Computed values

DFT-r2SCAN predicts that an O atom (bonded to 3 In and 1 Ga; 2.69 Å from the defect) at an O vacancy holding one H (charge -1; as H on metal; the missing O was bonded to 2 In and 1 Ga; nearest metals Ga at 1.8 Å, In at 2.0 Å, In at 2.4 Å, In at 3.4 Å and In at 3.5 Å) in amorphous oxide of In and Ga in the atomic ratio 2:1 (remark: not checked against measurements; a learned potential made the glass; it may ionize in a larger cell; metals trap two of the electrons, and in HSE06 such forms are almost never as stable as charge +1; includes a lasting rearrangement of the glass; without the cell's charged background, about 0.2 eV higher per unit of positive charge; with the core hole its sign may differ) has an initial-state O 1s binding-energy shift (relative to its element's mean in the defect-free film) of 0.11 eV and an initial-state O 1s binding-energy shift (relative to the same atom without the defect) of 0.15 eV.
rev-vdW-DF2//r²SCAN+rVV10 gives CO₂ on GaN(0001) terminated by a 3:1 mix of OH and H₂O on the top Ga atoms (coverage 0.95 per nm², reacted: CHO3 (with OH from the surface, on Ga)) (remark: not checked against measurements; the slab has an unscreened polarization field; the surface is metastable, as it has a lower form; other products may be lower) a reactive adsorption energy from the gas (negative if exothermic) of -0.38 eV.